Compound	System	Method	Remark	Ionisation potential averaged over the two faces [eV]	Depth of the conduction band minimum below the vacuum level, averaged over both faces [eV]
t-Hf₀.₅Zr₀.₅O₂ (100) slab in vacuum (P42/nmc, 8 cation layers)	(hkl) in the 3.6 × 3.6 × 5.2 Å cell setting, Hf/Zr ordered in alternate planes, in-plane εxx = εyy = -3%, no adsorbates	r2SCAN+rVV10	not checked against measurements; the film left that phase as it relaxed, and what it became depends on the search; the k-mesh can miss a band edge	6.08	2.38